Within r²SCAN, RhGe13Si17P [Pm, #6] is found to have an elastic modulus c44 of 41.2 GPa, an elastic modulus c55 of 70.7 GPa, an elastic modulus c66 of 68.4 GPa, an elastic modulus c15 of -0.3 GPa, an elastic modulus c25 of 0.0 GPa and an elastic modulus c35 of 0.0 GPa. Fe2Rh4Ir3 [C2/m] was studied in r²SCAN, where its elastic modulus c44 equals 187 GPa, its elastic modulus c55 equals 135 GPa, its elastic modulus c66 equals 191 GPa, its elastic modulus c15 equals 29.0 GPa, its elastic modulus c25 equals 4.5 GPa and its elastic modulus c35 equals -44.6 GPa. Within r²SCAN+rVV10, Ba3In2SnBi6 [P-3m1, #164] is found to have an elastic modulus c11 of 37.6 GPa, an elastic modulus c12 of 24.7 GPa, an elastic modulus c13 of 26.1 GPa, an elastic modulus c33 of 38.3 GPa, an elastic modulus c44 of 14.4 GPa and an elastic modulus c14 of 3.0 GPa. Within r²SCAN, Zr2TiNi3PdAs4 [Pm] is found to have an elastic modulus c44 of 70.5 GPa, an elastic modulus c55 of 50.3 GPa, an elastic modulus c66 of 68.0 GPa, an elastic modulus c15 of 0.9 GPa, an elastic modulus c25 of -7.5 GPa and an elastic modulus c35 of -5.0 GPa. Within r²SCAN, Ga4SnS7 [Pc, #7] is found to have an elastic modulus c46 of 0.2 GPa. Within r²SCAN+rVV10, Ag2SnTeS2 [Cmc21] is found to have an elastic modulus c11 of 66.7 GPa, an elastic modulus c12 of 40.2 GPa, an elastic modulus c13 of 42.3 GPa, an elastic modulus c22 of 64.0 GPa, an elastic modulus c23 of 42.9 GPa and an elastic modulus c33 of 82.8 GPa. Sc4MgAg3 [Pmmm] was studied in r²SCAN, where its elastic modulus c44 equals 17.7 GPa, its elastic modulus c55 equals 49.6 GPa and its elastic modulus c66 equals 52.7 GPa. Within r²SCAN+U+rVV10, InV(BF4)F2 [P1] is found to have an elastic modulus c45 of 0.7 GPa, an elastic modulus c46 of 0.0 GPa and an elastic modulus c56 of 5.2 GPa. TaW2Mo5 [I4/mmm, #139] was studied in r²SCAN, where its elastic modulus c11 equals 495 GPa, its elastic modulus c12 equals 168 GPa, its elastic modulus c13 equals 168 GPa, its elastic modulus c33 equals 494 GPa, its elastic modulus c44 equals 111 GPa and its elastic modulus c66 equals 111 GPa. Within r²SCAN, Ba3LaIrO6 [R-3c, #167] is found to have an elastic modulus c11 of 153 GPa, an elastic modulus c12 of 72.3 GPa, an elastic modulus c13 of 69.8 GPa, an elastic modulus c33 of 219 GPa, an elastic modulus c44 of 51.4 GPa and an elastic modulus c14 of 5.9 GPa. Within r²SCAN, LaNiIr [Imma, #74] is found to have an elastic modulus c44 of 49.3 GPa, an elastic modulus c55 of 53.0 GPa and an elastic modulus c66 of 35.5 GPa. Within r²SCAN, Sr3Mg5Zn6 [Immm] is found to have an elastic modulus c44 of 22.4 GPa, an elastic modulus c55 of 40.6 GPa and an elastic modulus c66 of 20.5 GPa. Within r²SCAN, Mg6AuGa5 [Cmmm, #65] is found to have an elastic modulus c11 of 93.3 GPa, an elastic modulus c12 of 24.8 GPa, an elastic modulus c13 of 60.6 GPa, an elastic modulus c22 of 92.6 GPa, an elastic modulus c23 of 59.5 GPa and an elastic modulus c33 of 53.2 GPa. Hf3Se4 [C2/m, #12] was studied in r²SCAN, where its elastic modulus c46 equals 1.0 GPa. Er2Al3Ge4 [Cmce, #64] was studied in r²SCAN, where its elastic modulus c11 equals 111 GPa, its elastic modulus c12 equals 48.9 GPa, its elastic modulus c13 equals 61.9 GPa, its elastic modulus c22 equals 164 GPa, its elastic modulus c23 equals 66.7 GPa and its elastic modulus c33 equals 140 GPa. Within r²SCAN, Lu2CoGa8 [P4/mmm, #123] is found to have an elastic modulus c11 of 176 GPa, an elastic modulus c12 of 41.6 GPa, an elastic modulus c13 of 51.0 GPa, an elastic modulus c33 of 173 GPa, an elastic modulus c44 of 50.6 GPa and an elastic modulus c66 of 48.4 GPa. CaLaC4 [C2/m] was studied in r²SCAN, where its elastic modulus c44 equals 40.6 GPa, its elastic modulus c55 equals 76.6 GPa, its elastic modulus c66 equals 24.2 GPa, its elastic modulus c15 equals -71.0 GPa, its elastic modulus c25 equals 11.3 GPa and its elastic modulus c35 equals -3.8 GPa. Within r²SCAN, Ba4ZrN4 [P-1, #2] is found to have an elastic modulus c45 of -0.9 GPa, an elastic modulus c46 of -0.2 GPa and an elastic modulus c56 of 0.2 GPa. Mg2Pd8Sb [C2/m, #12] was studied in r²SCAN, where its elastic modulus c11 equals 220 GPa, its elastic modulus c12 equals 105 GPa, its elastic modulus c13 equals 96.1 GPa, its elastic modulus c22 equals 181 GPa, its elastic modulus c23 equals 131 GPa and its elastic modulus c33 equals 217 GPa. Within r²SCAN, CaZn [Pnma, #62] is found to have an elastic modulus c11 of 36.3 GPa, an elastic modulus c12 of 35.2 GPa, an elastic modulus c13 of 24.5 GPa, an elastic modulus c22 of 55.0 GPa, an elastic modulus c23 of 27.7 GPa and an elastic modulus c33 of 50.0 GPa. La6GeSe2S3 [C2/m, #12] was studied in r²SCAN+rVV10, where its elastic modulus c11 equals 177 GPa, its elastic modulus c12 equals 25.8 GPa, its elastic modulus c13 equals 30.0 GPa, its elastic modulus c22 equals 132 GPa, its elastic modulus c23 equals 76.1 GPa and its elastic modulus c33 equals 123 GPa. Within r²SCAN+rVV10, C13H9N5O5Zn [C2/c] is found to have an elastic modulus c11 of 119 GPa, an elastic modulus c12 of 25.8 GPa, an elastic modulus c13 of 28.4 GPa, an elastic modulus c22 of 66.8 GPa, an elastic modulus c23 of 22.7 GPa and an elastic modulus c33 of 32.8 GPa. Within r²SCAN+rVV10, thallium cyanamide [P-1, #2] is found to have an elastic modulus c11 of 60.7 GPa, an elastic modulus c12 of 20.8 GPa, an elastic modulus c13 of 14.3 GPa, an elastic modulus c22 of 22.2 GPa, an elastic modulus c23 of 6.5 GPa and an elastic modulus c33 of 42.6 GPa. Ba2PdScO6 [Fm-3m] was studied in r²SCAN, where its elastic modulus c11 equals 274 GPa, its elastic modulus c12 equals 88.9 GPa and its elastic modulus c44 equals 85.4 GPa. Within r²SCAN, Ti2BC [Cmcm, #63] is found to have an elastic modulus c11 of 442 GPa, an elastic modulus c12 of 143 GPa, an elastic modulus c13 of 106 GPa, an elastic modulus c22 of 409 GPa, an elastic modulus c23 of 96.2 GPa and an elastic modulus c33 of 492 GPa. AuScAs2O7 [C2, #5] was studied in r²SCAN, where its elastic modulus c46 equals 10.3 GPa. Ca2Ni5Si4 [Fmmm, #69] was studied in r²SCAN, where its elastic modulus c44 equals 67.6 GPa, its elastic modulus c55 equals 95.0 GPa and its elastic modulus c66 equals 31.0 GPa. C12H12Cl3N2Sb [P-1, #2] was studied in r²SCAN+rVV10, where its elastic modulus c44 equals 3.3 GPa, its elastic modulus c55 equals 1.9 GPa, its elastic modulus c66 equals 21.4 GPa, its elastic modulus c14 equals 0.9 GPa, its elastic modulus c15 equals -1.3 GPa and its elastic modulus c16 equals 25.5 GPa. Within r²SCAN+U, CsVF4 [P2/c] is found to have an elastic modulus c46 of -0.7 GPa. Sc2Si9B36C [Cm] was studied in r²SCAN, where its elastic modulus c46 equals 10.3 GPa. Sr3Fe2(SeO3)6 [R-3c, #167] was studied in r²SCAN+U, where its elastic modulus c11 equals 107 GPa, its elastic modulus c12 equals 41.7 GPa, its elastic modulus c13 equals 38.6 GPa, its elastic modulus c33 equals 56.2 GPa, its elastic modulus c44 equals 33.0 GPa and its elastic modulus c14 equals 9.0 GPa. Within r²SCAN+rVV10, TaOI2 [C2/m, #12] is found to have an elastic modulus c46 of -2.5 GPa.